DFT results

Task: estimate the vdW-DF-C09 result for the (10-11) surface of Ti7Co6 (R-3m) (4.2 Å film).
Answer: mean density of states in a window of roughly ±0.2 eV centred on E$_{F}$ 1.361 states/eV per atom, spin polarization near the Fermi level -3.62 % and largest atomic spin magnetic moment 0.797 Bohr magnetons

Q: What does HSE give for Mg$_{4}$ScRh$_{5}$(110) (P4/mmm) (6.6 Å film)?
A: The mean density of states in a window of roughly ±0.2 eV centred on E$_{F}$ is 0.562 states/eV per atom.

Task: estimate the r2SCAN+SOC result for HfAgGe$_{2}$(100) (P4/nmm) (7.7 Å film).
Answer: mean density of states in a window of roughly ±0.2 eV centred on E$_{F}$ 0.508 states/eV per atom

Task: estimate the GGA-PBEsol result for YNiAl$_{2}$(100) (Cmmm) (4.2 Å film).
Answer: mean density of states in a window of roughly ±0.2 eV centred on E$_{F}$ 1.001 states/eV per atom

Task: estimate the r²SCAN result for a (10$\bar{1}$0)-oriented film of MgScCu$_{2}$ (about 11 Å thick (on the ordered crystal's own axes), with Pd for the outermost Cu).
Answer: mean density of states in a window of roughly ±0.2 eV centred on E$_{F}$ 0.597 states/eV per atom

Q: What does r2SCAN+SOC give for Sc$_{3}$AuAl$_{2}$(110) (P4/mmm) (9.6 Å film)?
A: The mean density of states in a window of roughly ±0.2 eV centred on E$_{F}$ is 0.759 states/eV per atom.

Task: estimate the GGA-PBEsol result for a (110)-oriented film of ordered Zr$_{0.5}$Ti$_{0.5}$Pd (about 13 Å thick (on the ordered crystal's own axes)).
Answer: mean density of states in a window of roughly ±0.2 eV centred on E$_{F}$ 1.046 states/eV per atom

Task: estimate the optB88-vdW result for the (100) surface of CaRhGa3 (I4mm) (6.3 Å film).
Answer: mean density of states in a window of roughly ±0.2 eV centred on E$_{F}$ 0.646 states/eV per atom

Task: estimate the HSE result for La$_{3}$As$_{2}$S(10$\bar{1}$0) (P$\bar{3}$m1) (11.1 Å film).
Answer: mean density of states in a window of roughly ±0.2 eV centred on E$_{F}$ 0.491 states/eV per atom

Q: What does GGA-PBEsol give for TiMnRuSn(110) (F$\bar{4}$3m) (4.3 Å film) (remark: doubtful)?
A: The mean density of states in a window of roughly ±0.2 eV centred on E$_{F}$ is 0.896 states/eV per atom, the spin polarization near the Fermi level is -50.54 % and the largest atomic spin magnetic moment is 2.880 Bohr magnetons.

Task: estimate the vdW-DF3-opt1 result for YZrGe(001) (I4/mmm) (7.9 Å film).
Answer: mean density of states in a window of roughly ±0.2 eV centred on E$_{F}$ 1.078 states/eV per atom

Task: estimate the r²SCAN result for a (110) slab of Si$_{2}$C (disilicon carbide) (I4$_{1}$/amd) (5.7 Å film).
Answer: mean density of states in a window of roughly ±0.2 eV centred on E$_{F}$ 0.364 states/eV per atom

Q: What does BEEF-vdW give for Ta5Pt (C2/m)?
A: The mean density of states in a window of roughly ±0.2 eV centred on E$_{F}$ is 0.674 states/eV per atom.

Q: What does HSE12s give for the (110) surface of MgRuIn2 (Cmcm) (9.7 Å film)?
A: The mean density of states in a window of roughly ±0.2 eV centred on E$_{F}$ is 0.507 states/eV per atom.

Q: What does GGA-PBEsol give for Au$_{3}$Ag$_{2}$(110) (P4/m) (13.5 Å film)?
A: The mean density of states in a window of roughly ±0.2 eV centred on E$_{F}$ is 0.309 states/eV per atom.

Task: estimate the GGA-PBEsol result for the (10-10) surface of ScPtNiGa (P63mc) (14.4 Å film).
Answer: mean density of states in a window of roughly ±0.2 eV centred on E$_{F}$ 0.608 states/eV per atom

Task: estimate the HSE result for MgPd$_{8}$(100) (I4/mmm) (4.1 Å film).
Answer: mean density of states in a window of roughly ±0.2 eV centred on E$_{F}$ 0.791 states/eV per atom

Q: What does GGA-PBEsol give for AuAg(11$\bar{2}$0) (P$\bar{6}$m2) (4.3 Å film)?
A: The mean density of states in a window of roughly ±0.2 eV centred on E$_{F}$ is 0.268 states/eV per atom.

Task: estimate the GGA-PBEsol result for the (010) surface of CrFe2Rh3 (Cmmm) (11.2 Å film) (remark: doubtful).
Answer: mean density of states in a window of roughly ±0.2 eV centred on E$_{F}$ 1.246 states/eV per atom, spin polarization near the Fermi level 9.84 % and largest atomic spin magnetic moment 3.085 Bohr magnetons

Task: estimate the GGA-PBEsol result for a (10$\bar{1}$0)-oriented film of Ba$_{2}$LaAg$_{6}$ (about 7 Å thick ({11-20} on the underlying hexagonal axes), with Hg for the outermost Ag) (remark: doubtful).
Answer: mean density of states in a window of roughly ±0.2 eV centred on E$_{F}$ 0.911 states/eV per atom

Task: estimate the HSE result for TaNi2Ga (Fm-3m).
Answer: mean density of states in a window of roughly ±0.2 eV centred on E$_{F}$ 0.344 states/eV per atom and Fermi velocity averaged over the Fermi surface 5.439 10⁵ m/s

Q: What does WC give for the (110) surface of Zr2RuPd (P4/mmm) (4.6 Å film)?
A: The mean density of states in a window of roughly ±0.2 eV centred on E$_{F}$ is 0.703 states/eV per atom.

Q: What does r²SCAN give for the (11-20) surface of Mn4AuC2As (P-6m2) (7.4 Å film)?
A: The mean density of states in a window of roughly ±0.2 eV centred on E$_{F}$ is 0.467 states/eV per atom, the spin polarization near the Fermi level is -3.10 % and the largest atomic spin magnetic moment is 3.489 Bohr magnetons.

Task: estimate the optB88-vdW result for Ni$_{2}$CuAl$_{4}$(11$\bar{2}$0) (R$\bar{3}$m) (10.1 Å film).
Answer: mean density of states in a window of roughly ±0.2 eV centred on E$_{F}$ 0.360 states/eV per atom

Q: What does GGA-PBEsol give for ZrNb$_{2}$C$_{2}$(100) (Immm) (4.8 Å film)?
A: The mean density of states in a window of roughly ±0.2 eV centred on E$_{F}$ is 0.788 states/eV per atom.

Q: What does HSE give for Pd$_{3}$AgTe(010) (P2$_{1}$/m) (9.4 Å film)?
A: The mean density of states in a window of roughly ±0.2 eV centred on E$_{F}$ is 0.299 states/eV per atom.

Q: What does r²SCAN give for TiNbAl (P6$_{3}$/mmc)?
A: The mean density of states in a window of roughly ±0.2 eV centred on E$_{F}$ is 0.416 states/eV per atom.

Task: estimate the r2SCAN+rVV10 result for Mg$_{5}$Sn$_{2}$(010) (Ibam) (14.1 Å film) (remark: doubtful).
Answer: mean density of states in a window of roughly ±0.2 eV centred on E$_{F}$ 0.425 states/eV per atom

Q: What does HSE give for MgAgCu$_{2}$(100) (I4/mmm) (9.6 Å film)?
A: The mean density of states in a window of roughly ±0.2 eV centred on E$_{F}$ is 0.355 states/eV per atom.

Q: What does LDA give for ZrTa$_{2}$Ir$_{2}$Ga$_{2}$ (R$\bar{3}$m)?
A: The mean density of states in a window of roughly ±0.2 eV centred on E$_{F}$ is 0.338 states/eV per atom.

Task: estimate the HSE result for MgRh$_{2}$Ni(100) (I$\bar{4}$m2) (5.6 Å film) (remark: doubtful).
Answer: mean density of states in a window of roughly ±0.2 eV centred on E$_{F}$ 0.696 states/eV per atom

Task: estimate the r²SCAN result for HfRuPdGa(100) (I$\bar{4}$m2) (4.2 Å film).
Answer: mean density of states in a window of roughly ±0.2 eV centred on E$_{F}$ 0.609 states/eV per atom